Computed values

formula & symmetry & case & theory & remark & result \\
\hline
ordered Ti₀.₂₅Hf₀.₇₅B & Pmm2 & - & r2SCAN & - & λ_e-ph 0.371; electronic mean free path ℓ at 300 K 6.132 nm \\
RuCo₂NiSi₈ & P4/mmm & - & GFN1-xTB (tight binding) & doubtful: it relaxed to a cell whose proportions differ from the given one's by over 8% & cell volume per atom 14.7 Å^3/atom \\
PbZnO2 & Pnma & at 8 GPa & PET-OMat-S (machine-learned potential) & - & min. optical phonon freq. at Γ (imag. as negative) 23.72 cm⁻¹ \\
KNaCdSe2 & I-4m2 & - & LDA & - & K_0 32 GPa \\
KSmSe₂ & R3̄m & at 1.5 GPa & r2SCAN & - & cell volume per atom 29.6 Å^3/atom \\
Ti₂V & P3̄m1 & - & SCAN & - & calculated energy gap 0.00 eV \\
SrTiPt₂Ga & I4̄m2 & -1.5% biaxial strain in the (001) plane & PBEsol & - & min. optical phonon freq. at Γ (imag. as negative) 95.51 cm⁻¹ \\
TaVSi₄ & Cm & - & PET-MAD-S 1.6 (machine-learned potential) & doubtful: the cell is unstable against strain in DFT & G_Hill 65.74 GPa; aggregate Young's modulus Y (VRH) 169.0 GPa; Hill-averaged Poisson ratio 0.286; polycrystalline longitudinal sound velocity 5.888 km/s; S-wave velocity of the polycrystalline material 3.225 km/s; elastic Debye temperature θ_D 433.4 K \\